Computed values

r2SCAN+rVV10 run on Al2RhSe5 in Pmn21 finished: volume = 23.3 Å³/atom